Computed values

AlAsO4 [Cmmm] / DD-RSH-CAM with spin-orbit coupling / calculated energy by which the lowest direct gap exceeds the band gap with the DD-RSH-CAM functional 0.00 eV
MgAlBO4 [Imma] / DD-RSH-CAM / calculated energy by which the lowest direct gap exceeds the band gap with the DD-RSH-CAM functional 0.00 eV
Si2O3Se [Ima2] / DD-RSH-CAM with spin-orbit coupling / calculated energy by which the lowest direct gap exceeds the band gap with the DD-RSH-CAM functional 0.00 eV
BiAuO2 [P2_1/m] / DD-RSH-CAM with spin-orbit coupling / calculated energy by which the lowest direct gap exceeds the band gap with the DD-RSH-CAM functional 0.61 eV